reaction of H2PO4⁻(aq) with the low-k SiOCH model cluster Si(CH3)(OH)2-OSiH3 that cleaves the Si–O bond, 3 further explicit waters, etchant at 1 mol/L, associative path by B3LYP-D4/C-PCM (remark: this method missed its lab check) => Gibbs free energy increase at 25 °C between the two points that define the ωB97M-V barrier 75.2 kJ/mol
gas-phase reaction CdMe2 + NH3 → CdMe(NH2) + CH4 by PBE0-D3(BJ) (remark: not checked against measurements) => heat of reaction at 298 K (ΔH, negative if exothermic) -17.7 kJ/mol, ΔS_rxn at 298 K and 1 bar 13 J/(mol K)
amorphous SiO2 surface with an OH density of 4.1 nm⁻², (diethylamino)trimethylsilane adsorbed, 1.45 nm² cell by transition-state theory on ωB97M-V//r2SCAN+rVV10 (remark: not checked against measurements; one patch of a glass that a learned potential made; the slab has a lower form) => Arrhenius activation energy of molecular desorption at 250 °C 0.93 eV, base-10 logarithm of the rate constant for desorption of the intact molecule in s⁻¹ at 150 °C 7.7, base-10 logarithm of the rate constant for desorption of the intact molecule in s⁻¹ at 250 °C 9.9, base-10 logarithm of the rate constant for desorption of the intact molecule in s⁻¹ at 350 °C 11.3, base-10 logarithm of the rate constant for desorption of the intact molecule in s⁻¹ at 450 °C 12.3
HfO2:La,Al (P21/c monoclinic), La on 6.25% and Al on 6.25% of cation sites, compensating vacancies on 3.12% of O sites, stress-free, one quasi-random Hf28La2Al2O62 cell by HSE (remark: not checked against measurements) => calculated band gap (counting any defect levels) 5.78 eV
amorphous InGaZnO4 (cooled at 270 K/ps), Ga atom (bonded to 4 O; 3.73 Å from the defect) at an O vacancy (charge +2; the missing O was bonded to 1 Ga and 2 Zn; nearest metals Ga at 2.0 Å, Ga at 3.0 Å, Zn at 3.0 Å, Zn at 3.0 Å and Ga at 3.1 Å) by r²SCAN (remark: not checked against measurements; a learned potential made the glass; includes a lasting rearrangement of the glass; without the cell's charged background, about 0.2 eV higher per unit of positive charge; with the core hole its sign may differ) => Ga 1s binding energy shift in the initial-state approximation, relative to the Ga mean in the pristine film 0.21 eV, Ga 1s binding energy shift in the initial-state approximation, relative to the same atom without the defect 0.12 eV
TiC (space group Fm-3m), (111) facet, 17.5 Å slab, relaxed in the 1×1 cell, cut between atomic planes 1.25 Å apart, with C outermost on one side and Ti on the other, on the side cut with Ti outermost, for the outermost Ti atom by r²SCAN (remark: r2SCAN probably overstates the clean faces' magnetism) => out-of-plane displacement Δz from the bulk site (positive outward) -0.13 Å, in-plane displacement from the bulk position 0.00 Å, Bader charge 1.21 e, nearest Ti–C separation 2.058 Å, on-site magnetic moment m 0.75 μ_B
Be-doped polar orthorhombic HfO2 (Pca2₁) with Be on 9.38% of cation sites and charge-compensating vacancies on 4.69% of O sites, stress-free, one quasi-random Hf29Be3O61 cell by HSE (remark: not checked against measurements; the polar phase is strongly distorted; a more distorted form of the stress-free polar phase is lower) => direction-averaged optical permittivity 4.21
bare, unpassivated (0001) surface of the α polymorph of Al2O3, Si atom (bonded to H and 3 C) of intact adsorbed SiHMe3, coverage 0.73 per nm² by r2SCAN ΔSCF on r2SCAN+rVV10 geometries (remark: not checked against measurements; at best metastable, as a reacted form is lower) => core-level Si 2p3/2 binding-energy shift (relative to Si bonded to H and 3 C in gaseous SiHMe3) 0.37 eV, initial-state part of the Si 2p3/2 shift (relative to Si bonded to H and 3 C in gaseous SiHMe3) 1.35 eV, final-state (screening) part of the Si 2p3/2 shift (relative to Si bonded to H and 3 C in gaseous SiHMe3) -0.98 eV